orthorhombic KNa₂P in Pmmn, no. 59, +1.5% equibiaxial strain in (001) by DFT-PBEsol -> volume 27.8 Å³ per atom
tetragonal MgZn₄STe₄ in I4̄, no. 82 by DFT-PBEsol -> static permittivity 10.7
tetragonal Y₄MnFeZn₂C₂ in I4/mmm, no. 139 by DFT-r2SCAN (remark: doubtful) -> volume 18.5 Å³ per atom
orthorhombic Al₂NP in Pmn2₁, no. 31 by PET-OMAD-S (machine-learned potential) -> elastic Debye temperature 597.4 K
rhombohedral Ga₃AlP₃Sb in R3m, no. 160 by HISS -> calculated band gap 0.94 eV
hexagonal Mn₂Ge in P6₃/mmc, no. 194, +1% equibiaxial strain in (0001) by DFT-HSE06 -> calculated band gap 0.00 eV
tetragonal ZrPdAg₂ in I4/mmm, no. 139 by DFT-HSE06 -> calculated band gap 0.00 eV
trigonal TiSnS₄ in P3̄m1, no. 164, +2.25% equibiaxial strain in (0001) by MACE-MPA-0+D3(BJ) (machine-learned potential) -> energy relative to the unstrained cell 10.44 meV/atom, mean in-plane stress, positive in tension 3.519 GPa
orthorhombic HfTiPd₂W₂ in Imm2, no. 44, uniaxial strain ε = +2.25% along [010] by SCAN -> density of states within about 0.2 eV of the Fermi level 1.061 states/eV per atom
tetragonal CaHfIr₂Al in I4̄m2, no. 119 by DFT-PBEsol -> resistivity times mean free path, ρλ (in the basal plane) 20.22 10⁻¹⁶ Ω m², resistivity times mean free path, ρλ (along c) 13.35 10⁻¹⁶ Ω m², Poisson's ratio (Hill average) 0.369, longitudinal speed of sound in a polycrystal 4.123 km/s, transverse speed of sound in a polycrystal 1.877 km/s, elastic Debye temperature 233.4 K
cubic CoGaGe in F4̄3m, no. 216 by vdW-DF3-opt2 -> lowest optical phonon at the zone centre (negative if imaginary) 182.0 cm⁻¹
tetragonal BaSr₃Cu₂O₄Se₂ in I4mm, no. 107 by DFT (LDA) -> density of states within about 0.4 eV of the Fermi level 0.374 states/eV per atom
cubic Ti₆PdPb in Pm3̄, no. 200 by DFT-HSE06 (remark: doubtful: the average over energy may be far from the value at the Fermi level itself, and can even change the other way) -> density of states within about 0.2 eV of the Fermi level 0.268 states/eV per atom
cubic ZrNb in Pm3̄m, no. 221 by DFT-r2SCAN -> density 7.562 g/cm³, mean distance to the nearest neighbour 2.972 Å, lattice constant a 3.432 Å, mean distance from the Zr site to its 8 nearest neighbours 2.972 Å
monoclinic CdHgSb₄S₈ in C2/m, no. 12 by vdW-DF-C09 -> volume 23.5 Å³ per atom
zinc telluride by DFT (LDA) -> calculated smallest direct gap 1.310 eV [observed: band gap = 2.26 eV (298 K)]